Calculations on an added O atom (bonded to 1 H at 0.96 Å and 2 Al at 1.84 to 1.98 Å; 0.7 Å into the amorphous Al2O3 from the interface) at an As dangling bond (backed by one Al, one Ga and one In) with added OH (charge -2; 0.1 Å into the In0.5Ga0.5As from the interface) in a stack of As-terminated In0.5Ga0.5As(001) capped with Al2O3 with HSE (remark: one small model of the interface; the alloy is an ordered stand-in; the passivant doesn't stay bonded at the defect; the defect has rebonded away from its first site) yield an intrinsic-atomic-orbital (IAO) charge of O (ground state) of -0.78 e.
With r2SCAN+rVV10, we obtain for the band of the Si-O stretch of OH bonded to Si (mixed with the motion of the slab's own bonds; bend of OH bonded to Si; 2 modes per cell) at the reacting site before the step O-SiMe3* + GaMe3 → O-GaMe2* + SiMe4 (earlier: SiMe3(NMe2) binds at O-H and loses NMe2 as HNMe2) on α-cristobalite SiO2(101) with 4.9 single silanols per nm² (1.6 nm² cell) (remark: such values missed their lab check in r2SCAN+rVV10) a harmonic wavenumber (intensity-weighted mean) of 971 cm-1 and a harmonic wavenumber with D in place of H of 939 cm-1.
With r2SCAN molecular dynamics, we obtain for one impact of a neutral 25 eV Ar atom on dimerized Si(100) (2×1) with a single Br chemisorbed on every dimer atom (impact along the surface normal, aimed at 0.1 Å from the centre of the broadest gap between the top-lying atoms, b = 1.90 Å relative to Si 1.2 Å below the top and b = 0.15 Å relative to Si 2.5 Å below the top, slab at 0 K, depths from the host's highest atom, sign negative above it) (remark: one trajectory, not a mean) a kinetic energy of the projectile (at 1.2 fs) of 25.04 eV, a kinetic energy of the projectile (at 7.1 fs) of 25.00 eV, a kinetic energy of the projectile (at 13 fs) of 24.68 eV, a kinetic energy of the projectile (at 19 fs) of 23.79 eV, a kinetic energy of the projectile (at 25.1 fs) of 22.71 eV and a kinetic energy of the projectile (at 31.4 fs) of 22.63 eV.
Calculations on an O atom (bonded to 4 In; to 3 In without the defect; 3.00 Å from the defect) at an O vacancy holding one H (charge +1; as H on metal; the missing O was bonded to 3 In; nearest metals In at 1.9 Å, In at 2.1 Å, In at 2.3 Å, In at 3.1 Å and Ga at 3.3 Å) in amorphous In-Ga-Zn-O (In:Ga:Zn = 2:1:1) with r²SCAN (remark: such values missed their lab check; a learned potential made the glass) yield a quadrupole coupling C_Q of ¹⁷O of 3.77 MHz and a field-gradient asymmetry η of 0.51.
Calculations on SiH2Cl on EtCp-precovered (1.9 nm⁻²) Ni/Si-terminated NiSi(111) (slab area 1.54 × 10⁻¹⁴ cm² per cell) with RPBE//rev-vdW-DF2 (remark: the same calculation in rev-vdW-DF2 missed its lab check on clean surfaces) yield a formation energy (against SiH4(g), HCl(g) and H2(g)) of -1.20 eV.
Calculations on a 5-atom Fe cluster on Co(0001) (lowest heaped or upright form) with RPBE yield a shortest Fe-Fe distance within the cluster of 2.39 Å, a shortest distance to a surface Co atom of 2.36 Å, a net Bader charge on the cluster of 0.68 e, a net Hirshfeld spin moment on the cluster of 15.5 μB and an adhesion energy against the free cluster frozen in this shape (positive if bound) of 8.42 eV.
Calculations on a Ga atom (bonded to 4 O at 1.80 to 1.88 Å) (the lower in coupling of 2 such) in a-Ga-Zn-O (cation ratio Ga:Zn = 1:1) (non-defective cell, melt-quench realization 6) with r2SCAN with semicore states (remark: such values missed their lab check; a learned potential made the glass) yield a quadrupole coupling C_Q of ⁷¹Ga of -15.6 MHz.
Calculations on oxygen vacancy in amorphous indium–gallium oxide (In:Ga atomic ratio 2:1) (O site with 1 In + 2 Ga neighbours, averaged over 6 sites) with HSE (remark: a learned potential made the glass; not checked against measurements; the RPA puts such levels lower in energy; some of its traps are shallow in r2SCAN, and may ionise in a larger cell; leaves out sites that trap nothing; at some sites another trap is over 1 eV lower) yield a transition level below conduction band (+2/0, with both charges kept at one site) of -0.43 eV.
Calculations on Co incorporated on the Ti sublattice (Co(Ti)) in rutile (titania) (charge -1, spin 2, about D2h symmetry, nucleus: Ti with 6 O at 1.94 to 1.99 Å, 3.55 Å from the atom with the most spin, mean of 4 alike) with PBEsol on HSE06 geometries (remark: hardly checked against measurements for such a metal; the ground state is unsure) yield an isotropic ⁴⁷Ti hyperfine coupling a of 0.05 MHz and an axial ⁴⁷Ti hyperfine coupling b (A∥ = a + 2b) of -0.22 MHz.
Calculations on [Co(C10H12N2O8)]⁻(aq) (octahedral, singlet, ligand bound by 2 amine N and 4 carboxyl O; ligand, in any protonation state: ethylenediaminetetraacetate) with B3LYP-D4/C-PCM with 12 explicit outer waters yield a mean bond length from Co to the ligand's carboxyl O of 1.913 Å, a mean bond length from Co to the ligand's amine N of 1.946 Å, a number of hydrogen bonds donated to the outer waters of 0.00 and a number of hydrogen bonds accepted from the outer waters of 9.
With r2SCAN+rVV10, we obtain for the band of the wag of CH2 bonded to C and N (mixed with the umbrella of CH3 bonded to C; 2 modes per cell) at the reacting site before the step N-Hf(NH2)(NEtMe)2* + NH3 → N-Hf(NH2)2(NEtMe)* + HNEtMe (earlier: Hf(NEtMe)4 binds at N-H and loses NEtMe as HNEtMe, then NH3 replaces the grafted group's NEtMe with NH2, releasing HNEtMe) on β-Si3N4(0001) covered with NH2 (6.0 nm⁻²) and NH (6.0 nm⁻²) (computational cell 1.5 nm² in area) (remark: such values missed their lab check in r2SCAN+rVV10) a harmonic wavenumber of the band's lowest mode of 1364 cm-1 and a harmonic wavenumber of the band's highest mode of 1388 cm-1.
Calculations on an In atom (bonded to 5 O; to 6 O without the defect; 2.69 Å from the defect) at an O vacancy (charge +2; the missing O was bonded to 4 In; nearest metals In at 2.4 Å, In at 2.5 Å, In at 2.5 Å, In at 2.7 Å and Zn at 3.5 Å) in a-In-Zn-O (cation ratio In:Zn = 2:1) with HSE06 on r2SCAN geometries (remark: such values missed their lab check, which had only other elements; a learned potential made the glass) yield a quadrupole coupling C_Q of ¹¹⁵In of 226 MHz.
With r²SCAN, we obtain for the O-site F dopant in a-InGaZnO4 (O site with Ga–O = 1.89 Å, Zn–O = 2.07, 2.15 Å and In–O = 2.13 Å before defect formation) (remark: a learned potential made the glass; not checked against measurements; one site in one model) a Fermi level, counted upwards from the conduction band minimum, at which the ion takes two electrons and parts into a neutral O vacancy and a distant ion (charge +1) of 0.87 eV.
With DD-PBE0 on HSE06 geometries, we obtain for a Zn–N defect pair (Zn(Sn)–N(O)) in rutile stannic oxide (space group P4_2/mnm) (charge 0, spin 1/2, about C1 symmetry, nucleus: O with 1 N at 1.34 Å, 1 Zn at 2.15 Å and 1 Sn at 2.27 Å, part of the defect, 1.34 Å from the atom with the most spin) an isotropic ¹⁷O hyperfine coupling a of -29.7 MHz, an axial ¹⁷O hyperfine coupling b (A∥ = a + 2b) of -44.0 MHz and a net spin on the atom (in its Voronoi cell) of 0.243 electrons.
Calculations on H interstitial (H_i) near the interface, o-Hf0.5Zr0.5O2(100) on a-Al2O3 (3.5 Å inside a-Al2O3 from interface 1, coordinated by 1 O (q = +1) or 2 Al (q = -1)) with HSE (remark: one site in one model) yield a net spin moment (charge state -1) of 0.00 μB, a length of the H atom's shortest bond, to Al (charge state -1) of 1.698 Å and an intrinsic atomic orbital (IAO) charge of the H atom (charge state -1) of -0.27 e.
With LAK on r2SCAN geometries, we obtain for an O atom (bonded to 1 In and 3 Zn; 3.63 Å from the defect) at an O vacancy (charge 0; the missing O was bonded to 2 In and 1 Zn; nearest metals In at 2.0 Å, In at 2.1 Å, Zn at 2.6 Å, Zn at 2.8 Å and Zn at 3.4 Å) in a-In-Zn-O (cation ratio In:Zn = 1:3) (remark: such values missed their lab check; a learned potential made the glass; it may ionize in a larger cell; the sign means little, as η is near 1) a quadrupole coupling C_Q of ¹⁷O of -2.49 MHz.
With rev-vdW-DF2, we obtain for SiF3 adsorbed on Ru/Si-terminated CsCl-type RuSi(110) precovered with 12.3 F per nm² (0.97 nm² cell) (remark: this method missed its lab check on clean surfaces; the surface itself rearranges; the layer rearranges into a lower form than its reference; an adsorbed state may be short-lived; the layer has a lower arrangement that the search missed; may include a further rebuilding of the surface) a formation energy (against HF(g), SiH4(g) and H2(g)) of -3.91 eV.
Calculations on a vacancy–F defect pair (Va(Ge)–F(O)) in hexagonal germanium oxide (charge state -3) with r²SCAN yield a Bader charge of O (mean over 2 atoms 2.6 Å from the defect's centre) of -1.23 e, a Bader charge of O (one atom 3.0 Å from the defect's centre) of -1.23 e, a Bader charge of Ge (one atom 3.3 Å from the defect's centre) of 2.43 e, a Bader charge of Ge (one atom 3.4 Å from the defect's centre, the lower in value of 2 sorts there) of 2.43 e, a Bader charge of Ge (one atom 3.4 Å from the defect's centre, the higher in value of 2 sorts there) of 2.56 e and a Bader charge of O (one atom 3.7 Å from the defect's centre) of -1.25 e.
Calculations on migration of the Fe(Sc)–Va(Sc) pair in cubic scandium(III) oxide (space group Ia-3) (path: the lowest for long-range travel, charge -3) with HSE (remark: a rival form or path lies close; the supercell may bias an open shell's anisotropy; not checked against measurements) yield a slope of the migration barrier with tensile biaxial strain in the (001) plane (minimum over orientations) of -37 meV/%, a slope of the migration barrier with tensile biaxial strain in the (001) plane (maximum over orientations) of 125 meV/%, a slope of the migration barrier with tensile strain under uniaxial stress along [110] (minimum over orientations) of -56 meV/% and a slope of the migration barrier with tensile strain under uniaxial stress along [110] (maximum over orientations) of 96 meV/%.
With ωB97M-V/SMD//B3LYP-D4, we obtain for HF-induced Hf–O bond scission in HfF3-OSi(OH)3 (a cluster representing hafnium silicate) in water (with 3 more explicit water molecules and 1 mol dm⁻³ etchant, entering group attaches to the metal first, not the most favourable route found) (remark: this method missed its lab check; the metal has fewer neighbors than in many solids, so may react far more easily than its film; the metal may hold too few waters; ωB97M-V's barriers on metals are below measured ones; forms with a further bridge, which can be much lower, were left out) a Gibbs energy barrier at 25 °C (largest rise from the reactants or any minimum reached first) of 43.6 kJ/mol.
With r2SCAN+rVV10 on rescaled rev-vdW-DF2 geometries, we obtain for atomic oxygen occupying a subsurface interstice of cobalt/silicon-terminated CoSi(100) (least strongly bound atom of the O adlayer (10.3 nm⁻², 8 per cell), lowest-energy site at a depth of 2.15 to 4.3 Å, other adatoms remaining on the surface) (remark: the same calculation in rev-vdW-DF2 missed its lab check on pure metals; the slab may have a lower magnetic state; reference state: metastable, as a structure with a displaced host atom lies lower) an energy relative to O on the surface of 3.10 eV.
Calculations on gaseous TaCl4(NH2) (name: amidotetrachlorotantalum) with binary-encounter-Bethe (BEB) theory on G0W0 levels//ωB97X-D3(BJ) (remark: not checked against measurements) yield an electron-impact ionization rate coefficient (Maxwellian electrons, kT = 2 eV) of 3.7e-16 m³/s, an electron-impact ionization rate coefficient (Maxwellian electrons, kT = 3 eV) of 3.7e-15 m³/s, an electron-impact ionization rate coefficient (Maxwellian electrons, kT = 5 eV) of 2.7e-14 m³/s and an electron-impact ionization rate coefficient (Maxwellian electrons, kT = 10 eV) of 1.5e-13 m³/s.
Calculations on HNMe2 adsorbed on AlN(10-10), with one OH on each top Al and one H on each top N (undissociated, 1.08 molecules/nm²) with RPBE-D3//r2SCAN+rVV10 (remark: not checked against measurements; the surface is metastable, as it has a lower form) yield an adsorption energy (negative if bound) of -0.60 eV.
With PBEsol on rescaled r2SCAN geometries, we obtain for Ar(i) migration in iridium monosilicide (space group Pnma) (the diffusing argon pushes a host silicon atom off its site and takes its place along the way) (remark: not checked against measurements; the small cell strains the interstitial, raising its energy; the small cell strains the saddle, raising its energy; a lower path may have been missed) a migration barrier for diffusion along [010] (without zero-point energy) of 1.97 eV and a migration barrier for diffusion along [010] (with zero-point energy from r2SCAN) of 1.96 eV.
Calculations on gaseous CoCl2 (name: cobalt dichloride) with binary-encounter-Bethe (BEB) theory on Hartree-Fock orbitals with an ωB97M-V threshold (remark: not checked against measurements) yield a total electron-impact ionization cross section at 12 eV of 0.0342 Å² and a total electron-impact ionization cross section at 15 eV of 1.08 Å².
With RPBE on r2SCAN+rVV10 geometries, we obtain for a shorted capacitor of polar (Pca21) HfO2 (001) between Hf-ended HfN(111) electrodes (8 cation planes thick, rock-salt HfN strained to fit the film, abrupt single-domain model, polarization counted from cubic fluorite) (remark: the same calculation in HSE06 missed its lab check; the electrode is strained by up to 5.8%) an electron barrier (interface that the polarization points away from) of 1.02 eV, an electron barrier (interface that the polarization points toward) of 1.74 eV, a hole barrier (interface that the polarization points away from) of 3.57 eV and a hole barrier (interface that the polarization points toward) of 2.86 eV.
With r2SCAN ΔSCF on r2SCAN+rVV10 geometries, we obtain for a C atom (bonded to 3 H and O; one of 3 alike) of intact adsorbed Si(nPr)(OMe)3 on clean (100) surface of TiN (adsorbed at a surface density of 0.56 × 10¹⁴ per cm²) (remark: not checked against measurements) an initial-state part of the C 1s shift (relative to C bonded to 3 H and O in gaseous Si(nPr)(OMe)3, a mean over 3 such atoms, after adding the adsorbate-free surface's work function) of 0.22 eV.
With PBEsol ΔSCF on r2SCAN+rVV10 geometries, we obtain for a surface Al atom (bonded to 3 O, and to F of the adsorbate; 0.5 Å above the adsorbate-free surface's top heavy atom) beside the adsorbed product of the step WF5* → WF4* + F* (earlier: WF6 dissociates at its bond to F) on bare α-Al2O3(0001) (coverage 0.73 per nm²) (remark: its lab check passed, but had no case like this; the product may have lower forms) a core-level Al 2p3/2 binding-energy shift (relative to the substrate's own line) of -0.92 eV.
With r²SCAN, we obtain for N_O near the SiO2/GaN polar-face interfaces (SiO2/GaN interface #2 (N-polar, (000-1)), 1.2 Å on the amorphous SiO2 side, bonded to 2 Si) (remark: one site in one model; shallow levels aren't counted; includes a wider rearrangement of the stack) a stable charge with the Fermi level at the VBM of GaN of 2 e and a stable charge with the Fermi level at the CBM of GaN of -1 e.
With r²SCAN, we obtain for a Ga atom (bonded to 4 O; 3.52 Å from the defect) at an O vacancy (charge +2; the missing O was bonded to 1 In, 1 Ga and 2 Zn; nearest metals Ga at 2.5 Å, In at 2.6 Å, Zn at 2.6 Å, Zn at 3.4 Å and Ga at 3.5 Å) in amorphous In-Ga-Zn-O (In:Ga:Zn = 1:2:1) (remark: not checked against measurements; a learned potential made the glass; without the cell's charged background, about 0.2 eV higher per unit of positive charge; with the core hole its sign may differ) an initial-state Ga 1s binding-energy shift (relative to its element's mean in the defect-free film) of 0.03 eV and an initial-state Ga 1s binding-energy shift (relative to the same atom without the defect) of 0.21 eV.
Calculations on oxidative attack of aqueous HO2⁻ on the Si–H bond of SiH2(OH)-H (3 extra explicit H2O, [etchant] = 1 M, multistep oxidation pathway) with ωB97M-V/C-PCM//B3LYP-D4 (remark: this method missed its lab check; the change with temperature is unreliable) yield a log10 of the Eyring rate per bond in s⁻¹ (80 °C, 1 mol/L of etchant) of 3.6.
Calculations on a C atom (bonded to 3 H and C; one of 2 alike) of intact adsorbed acetylacetone (enol) on clean (110) surface of In0.5Ga0.5As (adsorbed at a surface density of 0.69 × 10¹⁴ per cm²) with HSE06 ΔSCF on r2SCAN+rVV10 geometries (remark: its lab check passed, but had no case like this; the alloy is an ordered stand-in; less sure, as electrons probably drifted into a level that the hole pulls down) yield a core-level C 1s binding energy (from the vacuum level of the adsorbate-free surface, calibrated to one measured line) of 290.43 eV.